DFT results

Task: estimate the r2SCAN result for interstitial hydrogen in amorphous InGaZnO4 quenched at 270 K/ps (mean across sites) (remark: a learned potential made the glass; not checked against measurements).
Answer: lowest single-hop barrier (charge +1, the proton moves to another O) 0.69 eV

Q: What does HSE06 give for O vacancy in amorphous In–Ga–Zn–O with a cation ratio In:Ga:Zn of 3:1:2 (O environment 3In + 1Zn, 4-site mean) (remark: a learned potential made the glass; not checked against measurements)?
A: The lowest single-hop barrier (charge +2, the vacancy moves) is 0.36 eV.